| Formula | Space group | Method | Result |
|---|---|---|---|
| In1 S2 Y1 | R3m | r2SCAN+rVV10 | mean atoms-in-molecules (AIM) charge on Y 2.01 e; mean atoms-in-molecules (AIM) charge on In 0.68 e; mean atoms-in-molecules (AIM) charge on S -1.34 e |
| CaNi3ZnC | P6/mmm | DFT (r2SCAN) | DOS(EF) 0.27 per eV per atom |